Calculated properties

compound & space group & system & functional & remark & result \\
\hline
In2O3 (amorphous) & - & O atom (bonded to 4 In; 3.55 Å from the defect) at interstitial H (charge -1; as a hydroxyl; nearest metals In at 2.3 Å, In at 2.7 Å, In at 2.7 Å, In at 2.8 Å and In at 3.1 Å) & DFT-r2SCAN & such values missed their lab check; a learned potential made the glass; it may ionize in a larger cell; metals trap two of the electrons, and in HSE06 such forms are almost never as stable as charge +1; includes a lasting rearrangement of the glass & ¹⁷O quadrupole coupling C_Q (eQV_zz/h) -2.47 MHz; EFG asymmetry parameter η 0.45 \\
loss of one H atom from adsorbed CH3CH2I to the Ir(111) surface, leaving CH2CH2I* and H*, at an iodine precoverage of 4.8 atoms per nm² & - & A = 1.03 nm² & optB88-vdW//rev-vdW-DF2 & not checked against measurements & ΔE_rxn (species adsorbed separately) 0.08 eV \\
thermal ALD of NiAl on Al-terminated NiAl(100) from Ni(Me-amd)2, then Al(C2H5)3 & - & doses: 10 Pa for 2 s then 100 Pa for 10 s, with 5 s purges, Me-amd: N,N'-dimethylacetamidinate & a mean-field microkinetic model on r2SCAN+rVV10//rev-vdW-DF2 (worse than guessing on published processes) & this model missed its lab check; growth from the precursor alone may be false; the precursor already loosens a ligand as it lands; the model has no sink for the precursor's carbon, so any that stays limits growth; the cycles deposit an excess of the co-reactant's metal, with solid C favoured; the co-reactant alone keeps depositing its own metal & net Al loading per cycle at T = 400 °C 1.3 atoms/nm²; net Ni loading per cycle at T = 400 °C 0.069 atoms/nm² \\
SiHMe3 adsorbed on bare rutile SnO2(110) & - & coverage 0.78 per nm², intact & RPBE-D3//r2SCAN+rVV10 & not checked against measurements; depends on the slab's thickness; at best metastable, as a reacted form is lower in r2SCAN+rVV10 & adsorption energy, negative when adsorption is favourable -0.99 eV \\
dimerized Si0.5Ge0.5(100)-(2×1) with all dimer atoms singly capped by hydrogen & - & etch step (*Ge)(*Si)(*SiH)Ge(OH) + H2O(g) + H2O(g) → (*Ge)(*SiH)Ge(OH)2 + *SiH + H2O(g) (H2O breaking the Ge-Si back bond, with a second H2O as the proton's relay), bond cleavage at the Ge initially bound to O (1.81 Å), Si (2.40 Å), Si (2.48 Å) and Ge (2.45 Å), the broken bond being 2.40 Å long, 1.22 nm² cell & rev-vdW-DF2//r2SCAN+rVV10 & not checked against measurements; one random arrangement of the alloy & total adsorption energy of the two co-adsorbed reactants (negative for exothermic adsorption) -0.91 eV; reaction energy ΔE_r (free reactants → free products) 0.29 eV; final-state energy relative to the separated reactants (products still adsorbed) -0.15 eV; energy required to desorb the volatile reaction product 0.45 eV \\
the gas-phase protolysis Ta(CH3)2(OH)Cl2 + H2O → Ta(CH3)(OH)2Cl2 + CH4 & - & - & transition-state theory with Eckart tunneling on PBE0-D3(BJ)//ωB97X-D3(BJ) & the same calculation in ωB97M-V missed its lab check on rates & log10 k at 100 °C (high-pressure limit, k in cm³ molecule⁻¹ s⁻¹) -17.9; log10 k at 200 °C (high-pressure limit, k in cm³ molecule⁻¹ s⁻¹) -17.1; log10 k at 300 °C (high-pressure limit, k in cm³ molecule⁻¹ s⁻¹) -16.5; log10 k at 400 °C (high-pressure limit, k in cm³ molecule⁻¹ s⁻¹) -16.1 \\
bare (111)-oriented platinum surface & - & surface Pt atom (bonded to H and 9 Pt; 0.1 Å above the adsorbate-free surface's top heavy atom; one of 3 alike) beside the adsorbed product of the step N2H4 → NHNH2* + H* (N2H4 dissociates at a bond to H), 0.94 nm⁻² coverage & r2SCAN+rVV10 & the program warned about the relaxation's electronic state; the product may have lower forms & r(Pt-H) 1.87 Å; lower end of the Pt–Pt bond-length range 2.67 Å; longest Pt–Pt bond length 2.89 Å \\
amorphous In-Ga-Zn oxide (In:Ga:Zn = 1:1:2) & - & Zn atom (neighbours O at 1.94, 1.98 and 2.08 Å; H at 1.66 Å; nearest metal Zn at 2.68 Å; 1.66 Å from the defect) at an O vacancy holding one H (charge +1; as H on metal; the missing O was bonded to 1 In and 2 Zn; nearest metals Zn at 1.9 Å, Zn at 1.9 Å, In at 2.8 Å, Ga at 3.2 Å and Ga at 3.4 Å) & HSE06 on r2SCAN geometries & such values missed their lab check; a learned potential made the glass & nuclear quadrupole coupling constant C_Q of ⁶⁷Zn 19.7 MHz; EFG asymmetry parameter η 0.60 \\
bare (110)-oriented molybdenum surface & - & C atom (bonded to 2 H and C, and to 3 Mo of the surface; one of 2 alike) of intact adsorbed (2,4-dimethylpentadienyl)(ethylcyclopentadienyl)ruthenium, 0.89 nm⁻² coverage & RPBE ΔSCF on r2SCAN+rVV10 geometries & its lab check passed, but had no case like this; partly dissociated, with a bond stretched by over 18% & C 1s core-level binding energy relative to E_F (calibrated against one experimental peak) 284.38 eV \\
amorphous InZnO_x (In/Zn = 2/1) & - & O atom (neighbours Zn at 1.99 Å (which has 4 O), In at 2.09 Å (6 O), In at 2.11 Å (4 O), In at 2.22 Å (6 O); 3.51 Å from the defect) at an O vacancy (charge 0; the missing O was bonded to 3 In; nearest metals In at 1.7 Å, In at 2.1 Å, In at 3.4 Å, In at 3.6 Å and In at 3.8 Å) & HSE06 ΔSCF on r2SCAN geometries & not checked against measurements; a learned potential made the glass; it may ionize in a larger cell & core-electron binding energy shift ΔCEBE of O 1s from the O mean in the defect-free film -0.25 eV \\
vanadium aluminum carbide (V2AlC) & No. 194 & antimony hopping between interstitial positions & DFT-r2SCAN & - & local magnetic moment on Sb in the transition state 0 μB; relaxation volume ΔV_rel at the transition state 24.6 Å3; minimum Sb-Al distance at the transition state 2.47 Å; minimum Sb-V distance at the transition state 2.55 Å \\
zirconium silicate (ZrSiO4) & No. 141 & pair made of a nitrogen atom occupying an oxygen lattice site and an aluminum atom occupying a silicon lattice site, charge +3, spin 1/2, about C1 symmetry, nucleus: Zr with 8 O at 2.08 to 2.65 Å, 3.44 Å from the atom with the most spin & PBEsol on HSE06 geometries & the isotropic part lacks core polarization & axial hyperfine parameter b of ⁹¹Zr (defined by A∥ = a + 2b) -2.21 MHz \\
an O vacancy with added 2 H near the interface of HfO2 on GaN(0001) & - & 0.8 Å into the amorphous HfO2 from interface 1, the Ga face, (0001), of GaN against HfO2 & DFT-HSE06 & one site in one model; includes a wider rearrangement of the stack; a lower structure may be missing; not checked against measurements & passivation energy referenced to molecular H2 (negative = exothermic, E_F at mid-gap of GaN) -1.48 eV \\
Si-N bond-breaking reaction in wet etching of silicon nitride (modeled as a SiF3-NHSiH3 cluster) by aqueous HF2⁻ with NH4⁺ & - & 3 extra explicit H2O, [preassociated etchant] = 1 M, associative mechanism & ωB97M-V/SMD//B3LYP-D4 & this method missed its lab check & Gibbs free energy of the fourth intermediate (adduct) relative to the separated reactants at 25 °C -55.3 kJ mol⁻¹; G(TS5, Si–N cleavage) − G(separated reactants) at 25 °C -21.8 kJ mol⁻¹ \\
gaseous Si(OEt)2 & - & name: diethoxosilicon & binary-encounter-Bethe (BEB) theory on G0W0 levels//ωB97X-D3(BJ) & not checked against measurements & total electron-impact ionization cross section at 10 eV 0.139 Å²; total electron-impact ionization cross section at 12 eV 0.655 Å²; total electron-impact ionization cross section at 15 eV 2.33 Å²; total electron-impact ionization cross section at 20 eV 6.24 Å²; total electron-impact ionization cross section at 30 eV 12.1 Å²; total electron-impact ionization cross section at 50 eV 17.1 Å² \\
N dangling bond (backed by two Si) near the interface of Si3N4 on the polar faces of Al0.25Ga0.75N & - & 4.8 Å into the amorphous Si3N4 from interface 2, the N face, (000-1), of Al0.25Ga0.75N against Si3N4, total charge 0, reaction: N-H + H′2 → N-H′ + HH′ & DFT-r2SCAN & one path at one site in one model; not checked against measurements & relative energy of the initial configuration (zero: neutral passivated defect alone + gaseous H2) 0.60 eV; ΔE of the final state (reference: passivated site alone at q = 0 and free H2) 0.60 eV \\